{"formula": "LiCo2Se2", "sg": "P4mm, no. 99", "xc": "r²SCAN", "largest local moment [μB]": 2.15, "magnetization [T]": 0.00, "unsigned degree of spin polarisation at EF [%]": 0.0, "min(E_non-FM) − EFM [meV per magnetic atom]": -5.7}
{"formula": "CuCdFe4O8", "sg": "Cm, no. 8", "xc": "r²SCAN+U", "largest local moment [μB]": 3.95, "magnetization [T]": 0.81, "min(E_non-FM) − EFM [meV per magnetic atom]": -100}
{"formula": "VRhGe", "sg": "Pnma, no. 62", "xc": "r²SCAN", "largest local moment [μB]": 1.93, "magnetization [T]": 0.00, "unsigned degree of spin polarisation at EF [%]": 0.0, "min(E_non-FM) − EFM [meV per magnetic atom]": -103}
{"formula": "Mn4InAl3", "sg": "Pmmm", "xc": "r²SCAN", "largest local moment [μB]": 3.46, "magnetization [T]": 0.00, "unsigned degree of spin polarisation at EF [%]": 0.0, "min(E_non-FM) − EFM [meV per magnetic atom]": -78}
{"formula": "FePO4·H2O", "sg": "C2/c, no. 15", "xc": "r²SCAN+U", "largest local moment [μB]": 3.99, "magnetization [T]": 0.00, "min(E_non-FM) − EFM [meV per magnetic atom]": -22}
{"formula": "CuFeF6", "sg": "P21/c", "xc": "r²SCAN+U", "largest local moment [μB]": 4.12, "magnetization [T]": 0.89}
{"formula": "URhSb", "sg": "F-43m", "xc": "PBE", "largest local moment [μB]": 1.89, "magnetization [T]": 0.33, "unsigned degree of spin polarisation at EF [%]": 100, "min(E_non-FM) − EFM [meV per magnetic atom]": 36}
{"formula": "CaFe(CN)2", "sg": "R-3m", "xc": "r²SCAN", "largest local moment [μB]": 2.22, "magnetization [T]": 0.00, "unsigned degree of spin polarisation at EF [%]": 0.0, "min(E_non-FM) − EFM [meV per magnetic atom]": -19}
{"formula": "NaNiGaF6", "sg": "P-31c, no. 163", "xc": "r²SCAN+U", "remark": "the magnetic order is undecided", "largest local moment [μB]": 1.75, "magnetization [T]": 0.21, "min(E_non-FM) − EFM [meV per magnetic atom]": 0.0}
{"formula": "KMnOCl2", "sg": "P4/mmm, no. 123", "xc": "r²SCAN+U+rVV10", "largest local moment [μB]": 3.10, "magnetization [T]": 0.00}
{"formula": "KCuMnTe2", "sg": "I-4m2, no. 119", "xc": "r²SCAN", "largest local moment [μB]": 4.18, "magnetization [T]": 0.00, "min(E_non-FM) − EFM [meV per magnetic atom]": -120}
{"formula": "FeNbTe2", "sg": "P21/c, no. 14", "xc": "r²SCAN+rVV10", "remark": "the magnetic order is undecided", "largest local moment [μB]": 2.52, "magnetization [T]": 0.24, "unsigned degree of spin polarisation at EF [%]": 33, "min(E_non-FM) − EFM [meV per magnetic atom]": 1}